DFT results

With PET-OMat-S (machine-learned potential), we obtain for the potassium silver fluoride KAgF2 in P6_3/mmc ((11-20) plane strained biaxially by +3%) a V/N of 18.0 Å³/atom. Calculations on the strontium palladium telluride SrPdTe in P-6m2 with r2SCAN meta-GGA yield a V/N of 26.8 Å³/atom.